c-Si, C_i-N_i complex, charge 0, spin 1/2, about Cs symmetry, nucleus: Si with 1 N at 1.74 Å, 1 C at 1.84 Å and 3 Si at 2.32 to 2.50 Å, 1.84 Å from the atom with the most spin, mean of 2 alike / HSE06 hybrid DFT (remark: the isotropic part lacks core polarization) / isotropic HFCC of ²⁹Si 34.3 MHz / axial spin-dipolar term b of the ²⁹Si A-tensor (A∥ = a_iso + 2b) -0.87 MHz
Si-O bond breaking by HF(aq) plus H3O⁺(aq) in SiO2 modeled as a SiF3-OSi(OH)3 cluster, 3 further explicit waters, etchant at 1 mol/L, its parts already together, associative path / ωB97M-V/SMD//B3LYP-D4 (remark: this method missed its lab check) / contribution of the gas-phase electronic energy to Δ‡G at T = 25 °C 30.0 kJ/mol / continuum solvation term of the activation Gibbs energy ΔG‡ at 25 °C -72.4 kJ/mol / ZPE correction to the activation free energy at 25 °C 19.9 kJ/mol / thermal enthalpy term ΔH‡_therm of the Gibbs energy of activation at 25 °C -3.2 kJ/mol / entropic barrier −TΔS‡ at 25 °C 64.6 kJ/mol
electron-induced ion-pair dissociation of gaseous Ir(CO)2(NO) into CO⁺ and Ir(CO)(NO)⁻ / B2GP-PLYP-D3(BJ)//ωB97X-D3(BJ) (remark: not checked against measurements) / 0 K thermochemical threshold energy 14.64 eV
(101) surface of α-cristobalite SiO2 with 4.9 fluorine atoms per square nanometer, etch step (*O)SiF3 + CF2(g) → SiF3-CF2-*O (CF2 inserting into the Si-O back bond; once the site has reacted with 2 HF), 1.63 nm² cell / HSE06-D3(BJ)//r2SCAN+rVV10 with a ωB97M-V cluster correction (remark: not checked against measurements) / adsorption energy E_ads before reaction (negative = exothermic) -0.44 eV / reaction energy from separated reactants to product -0.72 eV
peroxide center from intrinsic hole trapping (q = +2) in amorphous indium-gallium-zinc oxide with a metal atom ratio of 1:1:2, on atoms within a few Å of an O site at the top of the valence band, originally bonded to Zn at 1.83 Å, Zn at 1.91 Å, Zn at 1.92 Å, Fermi level at the conduction band minimum, against the perfect film / DD-PBE0 (remark: a learned potential made the glass; not checked against measurements, and a related check on crystals missed; one site in one model) / defect formation energy E^f[X^q] for q = +2 4.63 eV
face-centered cubic Rh, migration of the B interstitial, path: the lowest for long-range travel / r2SCAN meta-GGA / migration energy ΔE_m 2.16 eV
Σ55 (756)[11-2] symmetric tilt grain boundary in bcc Ta / r2SCAN meta-GGA (remark: not checked against measurements) / work of separation 4.40 J/m²
4L WS2 (AbA/BcB/CaC/AbA), sites lettered from the bottom, anions in capitals, in an applied vertical field D/ε0, positive upward, atoms held fixed / HSE06 on r2SCAN+rVV10 geometries (remark: not checked against measurements) / computed bandgap (applied E-field = -2 V/nm) 1.371 eV / computed bandgap (applied E-field = 0 V/nm) 1.672 eV / computed bandgap (applied E-field = 2 V/nm) 1.142 eV